Ba2Ag12Al5 (R-3m) was studied in r²SCAN, where its permittivity at 633 nm (ε1) equals -11 and its permittivity at 633 nm (ε2) equals 14.

Within r²SCAN, MoPt2Ge2Si (Pmc21) is found to have a permittivity at 633 nm (ε1) of 13 and a permittivity at 633 nm (ε2) of 19.